Simulation summary

| formula | system | functional | remark | ¹⁷O C_Q [MHz] | quadrupole asymmetry parameter η |
|---|---|---|---|---|---|
| gallium zinc oxide (amorphous, 5 Ga per 1 Zn) | O atom (neighbours Ga at 1.82 Å (which has 4 O), Ga at 1.84 Å (3 O), Ga at 1.88 Å (5 O); 2.59 Å from the defect) at an O vacancy holding two H (charge 0; as two H on metals; the missing O was bonded to 3 Ga; nearest metals Ga at 1.7 Å, Ga at 1.9 Å, Ga at 2.3 Å, Ga at 3.3 Å and Ga at 3.4 Å) | HSE06 on r2SCAN geometries | such values missed their lab check; a learned potential made the glass | 5.23 | 0.81 |